DFT results

Compound	Symmetry	System	Functional	Remark	Result
Th₃SnO₈	Pca2₁	(140) surface	r²SCAN	-	surface energy per unit area 1.37 J/m2
PbAuF₅	C2/c	-	HSE06	-	theoretical direct gap Eg^dir 2.72 eV
Cs₃InAs₂	Pbca	-	r2SCAN+rVV10	-	shear modulus μ 6 GPa; Young's modulus 15 GPa
NbTcSi	P-62m	-	r²SCAN	-	incompressibility 243 GPa
awaruite (FeNi₃)	-	-	r²SCAN	-	theoretical band-gap energy 0.00 eV
HfSnO₄	Cmmm	temperature: 300	r²SCAN	-	lattice contribution to the c-axis thermal conductivity at room temperature from Boltzmann transport theory at the r2SCAN level 46.50 W/mK
LiCaZn₃Al₄	P4/mmm	(112) surface	PBEsol	-	surface energy per unit area 0.88 J/m2
LaBiO₄	C2/c	-	DD-r2SCANH with spin-orbit coupling	-	bandgap difference (lowest direct − fundamental, DD-r2SCANH) 0.42 eV
K2PbUO6	Fm-3m	temperature: 900, bands: hse06, carriers: electrons, doping: 19	strained cells' stresses (r2SCAN)	-	longitudinal elastic constant cl (input to AMSET) 217 GPa
Se₂S	P2₁/c	-	r²SCAN	-	formation energy from the elements 0.04 eV atom⁻¹
ZrSe₂S	P2₁/m	carriers: both	HSE06	-	smallest principal electron effective mass (HSE06) 0.10 m_0; HSE06 electron effective mass along the heaviest direction 3.65 m_0; n-type DOS effective mass md* at the HSE06 level 0.93 m_0; assured m*_DOS,e (HSE06) 0.93 m_0; HSE06 conduction-band complexity factor 5.6; assured Nv*K* for electrons (HSE06) 5.6
In₃S₄	Cm	-	HSE06	-	theoretical band-gap energy 2.12 eV
Ni₂GaAl₂	P-3m1	-	r²SCAN	-	r2SCAN square-wire resistivity ρ (w = 8 nm, T = 300 K, any SOC correction included) 19.2 μΩ-cm; r2SCAN Drude scattering time τ of electrons at room temperature, including any SOC correction 29.8 fs; ρph(77 K) from Ziman's formula (r2SCAN, with any SOC correction) 0.58 μΩ-cm; plasma energy ħω_p calculated with r2SCAN, including any SOC shift 5.34 eV; temperature coefficient of the phonon-limited resistivity at room temperature (r2SCAN, with any spin-orbit correction) 0.395 % per K; resistivity along the most resistive direction divided by that along the least resistive (r²SCAN, any spin-orbit correction included) 1.49
Ta₃O₂	P4/mmm	(100) surface	r²SCAN	-	surface energy per unit area 1.56 J/m2
La₃BiThO₄Te	Pm	-	HSE06	-	theoretical band-gap energy 0.74 eV
AcHgIn	P6₃mc	(0001) surface	r2SCAN+rVV10	-	surface energy per unit area 1.12 J/m2
YBeTaO5	C2/c	-	r2SCANh	without LO-TO splitting	top zone-centre optical mode 946 1/cm
BiSn4PTe4	Pnma	(001) surface	r²SCAN	perhaps lowered by a distortion	surface energy per unit area 0.15 J/m2
ordered Mg₀.₅Cd₂.₅As₂	I4₁/a	-	HSE06	-	theoretical band-gap energy 0.44 eV
Cu₄Hg₂Zn	R-3	(02-21) surface	r²SCAN	-	surface energy per unit area 1.01 J/m2
Y₃AlO	Pm-3m	-	r²SCAN	-	formation energy from the elements -1.48 eV atom⁻¹
La2TiIr4Si3	P-4m2	-	r²SCAN	-	total magnetic moment per atom 0.00 Bohr magnetons per atom
TiNb3O6	R-3	-	HSE06	-	theoretical direct gap Eg^dir 1.60 eV; theoretical electronic band gap Eg with SOC included 1.39 eV; volumetric mass density 5.42 g/cm^3; decomposition energy (negative if stable) -61 meV per atom
LiLa₂Mg₃	R-3m	-	r²SCAN	-	total magnetic moment per atom 0.00 Bohr magnetons per atom